the reaction Ru(tmm)* → Ru* + tmm* on Ru(10-15), tmm: trimethylenemethane by optB88-vdW//rev-vdW-DF2 (remark: this method puts whole depositions too far uphill) => reaction energy relative to isolated adsorbed species, without coadsorbate interactions -0.06 eV